DFT results

According to HSE06 ΔSCF on r²SCAN+rVV10 geometries, a surface Ga atom (bonded to 4 O, and to F of the adsorbate; 1.9 Å below the adsorbate-free surface's top heavy atom) beside reacted CF2 (split into CF (on Ga and O) and F (on Ga and Zn)) on pristine surface of amorphous InGaZnO4 (surface concentration Γ = 0.86 nm⁻²) (remark: its lab check passed, but had no case like this; one small patch, and a learned potential made the glass; other products may be lower) has a core-level Ga 2p3/2 binding-energy shift (relative to the substrate's own line) of 0.78 eV.